First-principles data

Within PBEsol+DMFT, Mn2Ga2AlIn (Pmm2) (Pmm2 order with 100% unlike pairs) is found to have a largest lasting moment of a d shell in the paramagnet of 1.538 μB, a largest instantaneous moment of a d shell of 2.412 μB and a mass enhancement of the quasiparticles of 3.328.

W2MoVTe8 (P3m1) (-0.75% biaxial strain in the (0001) plane) was studied in PBEsol+DMFT, where its largest lasting moment of a d shell in the paramagnet equals 0.768 μB, its largest instantaneous moment of a d shell equals 2.010 μB and its mass enhancement of the quasiparticles equals 1.724.

Within PBEsol+DMFT, InMnAu2 (Fm-3m) is found to have a largest lasting moment of a d shell in the paramagnet of 3.776 μB and a largest instantaneous moment of a d shell of 3.867 μB.

Within PBEsol+DMFT, TaCo (P4/mmm) (on the lattice of TaPd) is found to have a largest lasting moment of a d shell in the paramagnet of 0.480 μB, a largest instantaneous moment of a d shell of 1.574 μB and a mass enhancement of the quasiparticles of 1.639.

Mn3Co4Ga (Cmmm) was studied in PBEsol+DMFT, where its largest lasting moment of a d shell in the paramagnet equals 3.306 μB and its largest instantaneous moment of a d shell equals 3.516 μB.

Mn3Fe2Co2 (Fmmm) (at 3 GPa) was studied in PBEsol+DMFT, where its largest lasting moment of a d shell in the paramagnet equals 3.245 μB and its largest instantaneous moment of a d shell equals 3.487 μB.

Within PBEsol+DMFT, W3Pt2Ni (P4/mmm) is found to have a largest lasting moment of a d shell in the paramagnet of 0.100 μB, a largest instantaneous moment of a d shell of 1.063 μB and a mass enhancement of the quasiparticles of 1.095.

Within PBEsol+DMFT, L12 CrPd3 (+0.8% biaxial strain in the (001) plane) is found to have a largest lasting moment of a d shell in the paramagnet of 4.297 μB and a largest instantaneous moment of a d shell of 4.391 μB.